DFT results

Formula & Symmetry & Theory & Result \\
\hline
tetragonal V$_3$MoMn$_2$ & P4/mmm & r2SCAN & number of electrons in occupied 3d states per V atom 3.9; centroid of the occupied V 3d PDOS (E$_F$ = 0) -1.86 eV; number of electrons in occupied 4d states per Mo atom 5.4; centroid of the occupied Mo 4d PDOS (E$_F$ = 0) -2.39 eV; number of electrons in occupied 3d states per Mn atom 5.8; centroid of the occupied Mn 3d PDOS (E$_F$ = 0) -2.45 eV \\
orthorhombic Ba$_3$CmSe$_7$ & Imm2 & r²SCAN+rVV10 & number of electrons in occupied 5p states per Ba atom 6.0; centroid of the occupied Ba 5p PDOS (E$_F$ = 0) -12.25 eV; Cm 6d PDOS per atom integrated over occupied states 2.0; Cm 5f PDOS per atom integrated over occupied states 7.1; occupied Cm 5f band center relative to the Fermi level -2.44 eV; number of electrons in occupied 4p states per Se atom 4.8 \\
Ba7In2SbN2 & Cmmm & r²SCAN+rVV10 & number of electrons in occupied 5p states per Ba atom 6.0; centroid of the occupied Ba 5p PDOS (E$_F$ = 0) -13.77 eV; number of electrons in occupied 5s states per In atom 1.5; centroid of the occupied In 5s PDOS (E$_F$ = 0) -4.81 eV; number of electrons in occupied 5p states per In atom 2.8; centroid of the occupied In 5p PDOS (E$_F$ = 0) -0.78 eV \\
CaAl12O19 & P63mc & r2SCAN & number of electrons in occupied 3p states per Al atom 0.7; occupied Al 3p band centre relative to the VBM -4.42 eV; number of electrons in occupied 2p states per O atom 5.2; occupied O 2p band centre relative to the VBM -3.22 eV \\